With r2SCAN ΔSCF on r2SCAN+rVV10 geometries, we obtain for a C atom (in a molecule with no bond to the surface; bonded to 3 H and Si; one of 6 alike) of intact adsorbed SiMe3(NHSiMe3) on amorphous SiO2 with 4.1 OH groups/nm² (surface coverage 0.69 nm⁻²) (remark: not checked against measurements; one small patch, and a learned potential made the glass; the surface is metastable, as it has a lower form) a core-level C 1s binding-energy shift (relative to C bonded to 3 H and Si in gaseous SiMe3(NHSiMe3)) of -0.23 eV and an initial-state part of the C 1s shift (relative to C bonded to 3 H and Si in gaseous SiMe3(NHSiMe3)) of 0.32 eV. Calculations on a C atom (bonded to O and Co; C-O 1.17 Å, C-Co 1.72 Å) of intact adsorbed dicobalt hexacarbonyl tert-butylacetylene on F-terminated m-HfO2(-111) (18.3 F nm⁻²) (surface coverage 0.76 nm⁻²) with HSE06 ΔSCF on r2SCAN+rVV10 geometries (remark: not checked against measurements; the surface is metastable, as it has a lower form; a bond of the surface opens; less sure, as electrons probably drifted into a level that the hole pulls down) yield a core-level C 1s binding-energy shift (relative to C bonded to O and Co in gaseous CCTBA) of 0.05 eV.